Computed values

According to LDA, NbHf2AlO8 [#119] (biaxially strained by -2.4% in the (001) plane) has a calculated bandgap of 2.32 eV.

According to AM05, Cu2BaO2 [#141] (uniaxial strain ε = +1% along [001]) has a calculated bandgap of 1.48 eV.

According to HSE03, GaPt6W [#123] has a DOS within ~0.2 eV of EF of 0.469 states/eV per atom.

At the TM level, SrPdP [P63/mmc] shows a volume of 21.6 Å^3/atom.

According to HSE06, Mo4Bi3LaN12 [#5] has a calculated bandgap of 1.86 eV.

According to HSE06, PbSrCu2Lu2S6 [#38] (uniaxial strain ε = -0.75% along [100]) has a calculated bandgap of 2.59 eV.

At the PBEsol+D3(BJ) level, P2Se3 [#164] shows a C44 of 17.90 GPa and a Poisson's ratio (Hill) of 0.282.

At the PBEsol level, MnTi2Se4 [C2/m] (spins parallel) shows a magnetic moment per atom of 0.50 μB per atom.

At the PBEsol level, Co2NiCu2 [C2/m] shows a DOS within ~0.2 eV of EF of 1.038 states/eV per atom, a spin polarisation near the Fermi level of -67.98 % and a largest atomic spin magnetic moment of 1.550 μB.

At the r2SCAN level, Zn2Pb3STe4 [#160] (P = 6 GPa) shows a ΔV/V of -17.18 %.

At the LDA level, HfPt7 [Fm-3m] shows a volume of 15.1 Å^3/atom.

At the HSE06 level, Sc4As3N [#221] shows a calculated bandgap of 0.00 eV.

According to SevenNet-l3i5 (machine-learned potential), Nb6WTa5 [#71] has a minimum optical phonon frequency ω_min at the Γ point (imaginary modes negative) of 79.07 cm⁻¹.

According to r2SCAN, Ni5GeSi [#123] ((110) in-plane biaxial strain of +2%, no out-of-plane cell relaxation) has a DOS within ~0.2 eV of EF of 0.273 states/eV per atom, an energy difference ΔE with respect to the unstrained lattice of 12.43 meV atom⁻¹ and an average of the two in-plane principal stresses (tension taken as positive) of 8.303 GPa.

At the r2SCAN level, PtSnS4 [#74] shows a harmonic average of the effective mass of holes over crystal directions of 0.685 m_e.

According to r2SCAN, Bi2Zr3P [#63] has a volume of 22.7 Å^3/atom.